Simulation summary

[DFT-r2SCAN] As₂FeMn₃ (P4mm, tetragonal): energy of formation = -0.21 eV per atom
[DFT-r2SCAN] (101̄1) C₂TiW surface (P6₃/mmc, hexagonal): surface energy = 2.98 J/m²